{"compound": "Y3In2Ga3N8", "space_group": "Cm", "method": "GGA-PBEsol", "mean interatomic distance between gallium and its 5 nearest neighbouring atoms [Å]": 2.180}